Mg3HgS4 (space group P-43m), S vacancy by r2SCAN with HSE06 band edges (remark: further charges may be stable) -> zero-phonon transition energy for hole capture by the q = +1 defect 1.95 eV, reorganisation energy λ for hole capture by a centre of charge +1 1.42 eV, average vibrational quantum for hole capture by a center of charge +1 15 meV, lower limit of the Huang-Rhys parameter for hole capture at q = +1 92.6, classical barrier ΔE_b for non-radiative hole capture in the +1 charge state 0.05 eV
CuMn2O4 (copper manganite) (space group I41/amd), (110) slab, terminated by a half layer of Cu over 2 O by r2SCAN -> magnetization integrated within the sphere around each topmost Mn atom 3.13 μ_B
Heusler FeCo2Ge, (100) slab, terminated by FeGe over 2 Co and, on the other side, terminated by 2 Co over FeGe by r2SCAN -> averaged surface energy E_surf 2.52 J m⁻², half the trace of the mean surface stress tensor (tensile positive) 3.6 N/m
Ba2Ge (space group Pnma), Co(Ba) defect, 4c site (0.02, 0.25, 0.17) by r2SCAN with HSE06 band edges (remark: further charges may be stable) -> number of unpaired electrons (q = -1) 2